DFT results

When the Al3Ag (100) surface in P4/nmm (7.2 Å film) is calculated with HSE06, the work function Φ is 4.0 eV.